With r²SCAN+rVV10, we obtain for Sn3Cd2S5 [R3m] an electron effective mass of 0.28 electron masses.

With r²SCAN+D3(BJ), we obtain for tetragonal SO3 [P-42_1c] (at 1 GPa) a change in volume of -4.613 %.

Calculations on RuCu3Al6 [P3m1] with LAK (remark: doubtful: the cell isn't fully relaxed) yield a volume of 15.2 Å³ per atom.

Calculations on rock-salt YAs (on the lattice of NpAs) with PBEsol+SOC yield a density of states within about 0.2 eV of the Fermi level of 0.119 states/eV per atom.

With r2SCAN meta-GGA, we obtain for monoclinic RuPd2NiSi4 [Pm] (+1% uniaxial strain along [010], other dimensions held) a density of states within about 0.2 eV of the Fermi level of 0.227 states/eV per atom, an energy relative to the unstrained cell of 0.882 meV/atom and a uniaxial stress, positive in tension of 2.029 GPa.

Calculations on monoclinic Li2NiBr5 [Cm] with r2SCAN meta-GGA yield a largest spin moment on one atom of 0.726 μB.

With PBEsol+DMFT, we obtain for V8Pt [I4/mmm] a largest lasting moment of a d shell in the paramagnet of 0.229 μB, a largest instantaneous moment of a d shell of 1.897 μB and a mass enhancement of the quasiparticles of 1.280.

Calculations on BaPtCdGa2 [I-4m2] (-2.25% uniaxial strain along [110]) with DFT-LDA yield a density of states within about 0.2 eV of the Fermi level of 0.652 states/eV per atom.

Calculations on trigonal Pd4In3Sn2Sb [P3m1] with PET-OMat-S (machine-learned potential) yield a volume of 22.1 Å³ per atom.

With DFT-LDA, we obtain for triclinic BeAg2SnTe4 [P1] (remark: doubtful: it includes the strain energy of another functional's geometry) an energy relative to the I-42m order of 4.418 meV/atom.

With optB88-vdW, we obtain for IrAsO4 [C2/c] a density of states within about 0.4 eV of the Fermi level of 0.405 states/eV per atom.

Calculations on tetragonal MoIr3Pt4 [I4/mmm] (on the lattice of MoCo3Pt4) with WC yield a density of states within about 0.2 eV of the Fermi level of 1.090 states/eV per atom.

With MACE-MPA-0 (machine-learned potential), we obtain for tetragonal TiPtAl2 [P4/mmm] a volume of 15.3 Å³ per atom.

With DFT (PBEsol), we obtain for trigonal Rh5Co [P-3m1] (+0.5% biaxial strain in the (0001) plane) a volume of 13.2 Å³ per atom.

With DFT (PBEsol), we obtain for trigonal NaGaW2O8 [P-3m1] an elastic Debye temperature of 260.9 K.

Calculations on orthorhombic RuCrAs2 [Pmc2_1] with DFT (PBEsol) yield a volume of 14.8 Å³ per atom.

Calculations on BaSrCl4 [P4/mmm] (+0.8% biaxial strain in the (110) plane) with mBJ (remark: doubtful) yield an electron effective mass of 0.99 electron masses.

Calculations on MgTe [Fm-3m] with MS-B86bl yield a theoretical band gap of 0.80 eV. When MgTe (phase not stated) is measured, the band gap is 3.5 eV (approximate).

With DFT (PBEsol), we obtain for orthorhombic InSb [Cmcm] (+1% biaxial strain in the (010) plane, other dimensions held) a theoretical band gap of 0.00 eV. When unstrained InSb (zincblende, F-43m) is measured, the band gap is 0.18 eV (298 K).

Calculations on monoclinic CdScAlS2Te2 [C2] with r2SCAN meta-GGA yield a volume of 30.1 Å³ per atom.

With DFT-LDA, we obtain for AlB5N3Sb3 [Amm2] (remark: doubtful) a density of states within about 0.4 eV of the Fermi level of 0.260 states/eV per atom.

Calculations on Cd2Be4Se3Te3 [P3m1] with r2SCAN meta-GGA yield a theoretical band gap of 0.92 eV.

With DFT (PBEsol), we obtain for cubic Cs3SO4Cl [P-43m] a lowest optical phonon at the zone centre (negative if imaginary) of -26.37 cm⁻¹, a mean electronic relative permittivity of 2.411, a long-wavelength refractive index (mean over directions) of 1.553 and a birefringence (extraordinary less ordinary index) of 0.000.

With PBEsol+DMFT, we obtain for orthorhombic MnFePtNi5 [Amm2] (on the lattice of MnFeCoNi5) a theoretical band gap of 0.00 eV.